First-principles data

According to r2SCAN with HSE06 band edges, a Va_Al center in GaAl3N4 (P-43m) has a zero-phonon energy for electron capture at a centre of charge -2 of 1.12 eV, a Franck-Condon shift dFC for capture of an electron by a center of charge -2 of 0.61 eV, an average phonon energy ⟨ħω⟩ for electron trapping at a defect of charge -2 of 75 meV, a lower limit on the Huang–Rhys factor for electron capture by a center of charge -2 of 8.1 and a classical barrier for nonradiative electron capture in the -2 charge state of 0.11 eV.

At the r2SCAN+rVV10 level, the B2 barium monoselenide(111) surface (top layer a half layer of Se, then Ba) shows a change in distance of the outermost Se atoms from the slab midplane on relaxation of -0.03 Å.

According to DFT-r2SCAN, a neutral Va_W center in Sc2W3Si4 (Pnma) (8d (0.17, 0.62, 0.33), W-rich chemical potentials) has a formation enthalpy of 1.65 eV.

According to DFT-r2SCAN, the SrSi(AsO4)2(001) surface (C2/m) (top layer a half layer of Sr, then O, from the bulk band edges) has an electron affinity χ of 0.54 eV.

At the DFT-r2SCAN level, a neutral Va_Ti center in Ti5Te4 (I4/m) (Ti-rich environment, lattice site 8h, frac. coords 0.32 0.39 0) shows a formation enthalpy of 0.91 eV.

At the DFT-r2SCAN level, the LaCuSn(0001) surface (P63/mmc) (top layer CuSn, then La and, on the other side, top layer La, then CuSn) shows a surface energy γ̄ (mean of top and bottom surfaces) of 1.39 J m-2 and an azimuthally averaged mean surface stress (tensile > 0) of 1.3 N/m.

At the DFT-HSE06 level, a disordered solid solution of Cu0.35Ag0.65InTe2 (I-42d) shows a computed energy band gap of 0.99 eV.

At the r2SCAN+U level, a disordered solid solution of In2V0.125Ti0.875O5 (Pnma) shows an E_form of -2.41 eV atom⁻¹.

At the r2SCAN+U level, the Sr2MnTiO6(111) surface (Fm-3m) (top layer a half layer of Mn, then SrO3, from the bulk band edges) shows a valence band maximum below the vacuum level of 4.46 eV.

At the DFT-HSE06 level, the Al_Zr–Ga_Hf center in hafnium zirconate (Pc) (ordered alloy structure) (remark: the host may rearrange around Al_Zr–Ga_Hf(+1)) shows a spin magnetic moment in the +1 charge state of 1 μ_B.

At the DFT-r2SCAN level, the Ti4CO(100) surface (I41md) (top layer Ti, then Ti2CO) shows a surface formation energy of 2.55 J m-2.

At the DFT-r2SCAN level, S on N's site next to interstitial N in wurtzite AlN (P63mc) (remark: the host may rearrange around S_N–N_i(+2)) shows an association energy for S_N^• + N_i^• ⇌ (S_N–N_i)^•• (positive means attraction) of -1.37 eV.

According to DFT-r2SCAN, a disordered solid solution of CaZn2.5Pt2.5 (P6/mmm) has a mean separation between nearest-neighbor zinc atoms of 2.67 Å, an average Zn–Pt nearest-neighbor distance of 2.60 Å and a mean separation between nearest-neighbor platinum atoms of 2.75 Å.

According to r2SCAN with HSE06 band edges, a Va_S center in RhSnS (P21/c) (under the most favorable growth conditions for the defect) (remark: further charges may be stable) has a formation energy (EF = Eg/2) of 2.06 eV.

At the DFT-HSE06 level, a C_Bi center in HoPdBi (F-43m) (remark: 4f levels left out) shows a (0/-) defect level above the top of the valence band of 0.00 eV and a (0/-) defect level below the bottom of the conduction band of 0.14 eV.

According to DFT-r2SCAN, a disordered solid solution of GdAl0.75Sc0.25O3 (Pnma) has an average Al–O nearest-neighbor distance of 1.93 Å and an average Sc–O nearest-neighbor distance of 2.05 Å.

At the DFT-r2SCAN level, the La5Ru3Al2(110) surface (I213) (top layer a half layer of LaRu, then La) shows a work function φ of 2.59 eV.

At the DFT-r2SCAN level, the (100) surface of parawollastonite (CaSiO3) (P21/c) (ending in O over Si, 2 O and O) shows a position of filled surface states above the valence band edge of 1.43 eV, a lowest empty surface level below the bottom of the conduction band of 0.29 eV and an isotropic part of the surface stress tensor (positive for tension) of 2.2 N/m.

According to r2SCAN+rVV10, MnTaS4 (Pmn21) has an area-normalized exfoliation energy of 21.2 meV/Å^2, an exfoliation energy of 69 meV/atom, an exfoliation energy relative to a lower-energy bulk stacking of 21.6 meV/Å^2, a Fermi-level DOS of the isolated layer of 0.27 per eV per atom and a Φ_monolayer of 5.49 eV.

At the r2SCAN+rVV10 level, a disordered solid solution of Ca4Bi1.467P0.533O (I4/mmm) shows an average volume per atom of 24.9 A^3/atom.

At the r2SCAN+rVV10 with HSE06 band edges level, Li on Hg's site in CsLiHgS2 (Cmme) (in the growth that favours it most) shows a defect formation energy at the valence band maximum (q = +1) of 0.39 eV, a defect formation energy at the valence band maximum (q = 0) of 1.36 eV and a defect formation energy at the valence band maximum (q = -1) of 2.48 eV.

According to DFT-r2SCAN, the Ca2PtRhO6(001) surface (C2/m) (top layer CaO, then O, from the bulk band edges) has a valence band maximum below the vacuum level of 3.62 eV.

At the r2SCAN+rVV10 with HSE06 band edges level, a Va_Te center in Ge2TeSe (Pm) (under the most favorable growth conditions for the defect) (remark: further charges may be stable) shows a defect formation energy at the valence band maximum (q = +2) of 1.68 eV and a defect formation energy at the valence band maximum (q = 0) of 1.87 eV.

At the DFT-HSE06 level, the Mg_Zr–Si_Zr center in monoclinic zirconium(IV) oxide (remark: the host may rearrange around Mg_Zr–Si_Zr(+1); a lower state of Mg_Zr–Si_Zr(+1) may be missing) shows a spin magnetic moment in the +1 charge state of 1 μ_B.